compound	symmetry	system	theory	remark	result
SnAg2SrS4	I222	-0.8% uniaxial strain along [010]	r2SCAN meta-GGA	-	total energy per atom referenced to zero strain 0.152 meV atom⁻¹; uniaxial stress σ (positive in tension) -0.216 GPa
kesterite-type SnZnCu2S4	-	-1.2% uniaxial strain along [110]	SG4	-	total energy per atom referenced to zero strain 0.774 meV atom⁻¹; uniaxial stress σ (positive in tension) -0.986 GPa
ordered InTe0.5S0.5	Ima2	+2.4% biaxial strain in the (001) plane	rev-vdW-DF2	-	total energy per atom referenced to zero strain 5.142 meV atom⁻¹; average in-plane stress (tensile positive) 1.112 GPa
TiWAlC	P-6m2	+1% uniaxial strain along [1-100], other dimensions held	PET-MAD-S 1.6 (machine-learned potential)	-	total energy per atom referenced to zero strain 1.206 meV atom⁻¹; uniaxial stress σ (positive in tension) 2.949 GPa
Ni3Co3Fe	P63/m	-3.6% biaxial strain in the (0001) plane	EAM (force field)	-	total energy per atom referenced to zero strain 37.78 meV atom⁻¹; average in-plane stress (tensile positive) -16.64 GPa
C3H5N3O8	Cmc21	-0.5% biaxial strain in the (001) plane	r²SCAN+D3(BJ)	-	total energy per atom referenced to zero strain 0.056 meV atom⁻¹; average in-plane stress (tensile positive) -0.194 GPa
HgAg2GeSe4	Pmn21	+2% biaxial strain in the (001) plane, other dimensions held	PET-OMat-S (machine-learned potential)	-	total energy per atom referenced to zero strain 6.270 meV atom⁻¹; average in-plane stress (tensile positive) 1.748 GPa
C14H12O8S4	P-1	+3.6% uniaxial strain along [100], other dimensions held	PET-OMat-S+D3(BJ) (machine-learned potential)	-	total energy per atom referenced to zero strain 1.171 meV atom⁻¹; uniaxial stress σ (positive in tension) 0.904 GPa
Al4Ni2PtW	R3m	+2.25% uniaxial strain along [11-20]	EAM (force field)	-	total energy per atom referenced to zero strain -13.28 meV atom⁻¹; uniaxial stress σ (positive in tension) -3.251 GPa
Mo8Ta	I4/mmm	+1.5% biaxial strain in the (100) plane, other dimensions held	SevenNet-0 (machine-learned potential)	-	total energy per atom referenced to zero strain 11.04 meV atom⁻¹; average in-plane stress (tensile positive) 7.004 GPa
IrGa4Al	I4/mcm	-3.6% biaxial strain in the (001) plane	r2SCAN meta-GGA	-	total energy per atom referenced to zero strain 23.20 meV atom⁻¹; average in-plane stress (tensile positive) -6.501 GPa
In3Ga3P5As	P3m1	+1% uniaxial strain along [1-100]	DFT (PBEsol)	-	total energy per atom referenced to zero strain 0.696 meV atom⁻¹; uniaxial stress σ (positive in tension) 1.011 GPa
WYF6	Fm-3m	+1% biaxial strain in the (001) plane	CHGNet 0.3.0 (machine-learned potential)	-	total energy per atom referenced to zero strain 2.879 meV atom⁻¹; average in-plane stress (tensile positive) 2.170 GPa
Si4CSn3	Pmm2	-2% biaxial strain in the (001) plane	PET-MAD-S 1.6 (machine-learned potential)	-	total energy per atom referenced to zero strain 6.614 meV atom⁻¹; average in-plane stress (tensile positive) -2.446 GPa
AlCu3Ag4	I4/mmm	+1.2% uniaxial strain along [001]	SevenNet-0 (machine-learned potential)	-	total energy per atom referenced to zero strain 0.239 meV atom⁻¹; uniaxial stress σ (positive in tension) 0.423 GPa
In3AsS3	Cm	-2.25% biaxial strain in the (010) plane, other dimensions held	DFT (PBEsol)	-	total energy per atom referenced to zero strain 7.002 meV atom⁻¹; average in-plane stress (tensile positive) -1.589 GPa
PdCoIr2Si2	P3m1	-1% biaxial strain in the (0001) plane	HSE06 hybrid DFT	doubtful	total energy per atom referenced to zero strain 3.496 meV atom⁻¹; average in-plane stress (tensile positive) -4.091 GPa
NbZnF6	Fm-3m	-0.5% biaxial strain in the (001) plane	vdW-DF-C09	-	total energy per atom referenced to zero strain 0.664 meV atom⁻¹; average in-plane stress (tensile positive) -1.451 GPa
Ru7NiV2Si6	Fmm2	-2.25% biaxial strain in the (001) plane, other dimensions held	MACE-MPA-0 (machine-learned potential)	-	total energy per atom referenced to zero strain 26.95 meV atom⁻¹; average in-plane stress (tensile positive) -16.12 GPa
Ta2Si	I4/mcm	+0.8% uniaxial strain along [100]	PET-MAD-S 1.6 (machine-learned potential)	-	total energy per atom referenced to zero strain 0.783 meV atom⁻¹; uniaxial stress σ (positive in tension) 2.014 GPa
SnHf2GeO8	I-4m2	+2.25% shear strain between [110] and [001]	PET-OMAD-S+D3(BJ) (machine-learned potential)	-	total energy per atom referenced to zero strain 1.303 meV atom⁻¹; τ 1.554 GPa
Fe3VTa2	R-3m	+4.5% biaxial strain in the (0001) plane, other dimensions held	SevenNet-0 (machine-learned potential)	-	total energy per atom referenced to zero strain 57.56 meV atom⁻¹; average in-plane stress (tensile positive) 13.92 GPa
BeTe	F-43m	+1.6% biaxial strain in the (111) plane	GFN1-xTB (tight binding)	-	total energy per atom referenced to zero strain 7.033 meV atom⁻¹; average in-plane stress (tensile positive) 3.201 GPa
AuW3	Pm-3n	+0.8% uniaxial strain along [111]	HSE06 hybrid DFT	-	total energy per atom referenced to zero strain -0.288 meV atom⁻¹; uniaxial stress σ (positive in tension) -0.523 GPa